First-principles data

* amorphous InGaZnO4 (cooled at 270 K/ps), O atom (bonded to 2 In and 1 Ga; 2.98 Å from the defect) at an O vacancy holding two H (charge 0; as two H on metals; the missing O was bonded to 2 In, 1 Ga and 1 Zn; nearest metals Ga at 1.8 Å, In at 2.2 Å, In at 2.3 Å, Zn at 2.3 Å and In at 3.6 Å): r2SCAN (remark: not checked against measurements; a learned potential made the glass; with the core hole its sign may differ) initial-state O 1s binding-energy shift (relative to its element's mean in the defect-free film) -0.35 eV, initial-state O 1s binding-energy shift (relative to the same atom without the defect) -0.28 eV
* alpha-quartz SiO2, point defect Cr_{Si}, spin magnetic moments of 3 and 4 μB in charge states -1 and -2, respectively, metastable in charge state -2: HSE06 (remark: such barriers missed their lab check, and real ones can be far lower) classical capture barrier from the configuration-coordinate curves (electron capture at charge -1) 0.15 eV, Marcus capture barrier (electron capture at charge -1) 0.15 eV